Simulation summary

compound; space group; method; result; experimental value
Rb2LiAlF6; R-3m; HSE06 hybrid DFT; calculated band gap 9.7 eV; -
Nb2CS2; R-3m; r2SCAN+rVV10, for the best-conducting or the mean polarisation; energy of the lowest plasmon for the best-conducting or the mean polarisation 22.14 eV; -
alpha-MnTe; -; r2SCAN+rVV10; energy of formation -0.6 eV/atom; formation enthalpy -26.6 kcal/mol (298 K, calorimetry)
orthorhombic ZrRuP; Pnma, no. 62; r2SCAN meta-GGA; "density 8.10 g/cm³; energy above competing phases -140 meV/atom; cohesive energy 6.34 eV/atom; states at Fermi level 0.60 per eV per atom"; -
monoclinic CdSbS2Br; C2/m, no. 12; HSE06 hybrid DFT; calculated least direct gap 2.36 eV; -
tetragonal Cs2SrI4; I4/mmm, no. 139; HSE06 hybrid DFT; calculated band gap 3.8 eV; -
monoclinic Ir3Te4; C2/m, no. 12; r2SCAN+rVV10; volume 23 Å³/atom; -
monoclinic Be2GeF6; C2, no. 5; r2SCAN+rVV10; net moment 0.0 μB/atom; -